Simulation summary

Crystal  System  Functional  Valence band maximum below the vacuum level [eV]
TiSn3Se8  sheet  HSE06  6.25
PbFI  sheet, in-plane uniaxial ε = +2%, ⊥ shortest lattice translation, other dimensions kept constant  rMS-RPBEl  6.52
AlSe  sheet, +1% biaxial strain in its plane  PBEsol  5.86
tin monoxide  sheet  PBEsol  5.51
ScAlCl6  sheet, biaxially strained in plane by +3%  PBEsol  8.13
NbSe2Cl2  sheet, in-plane uniaxial ε = -1%, ⊥ shortest lattice translation  PBEsol  5.23
zirconium diselenide  sheet  LDA  5.67
TiSn2Se6  sheet, biaxially strained in plane by +4%  PBEsol  5.95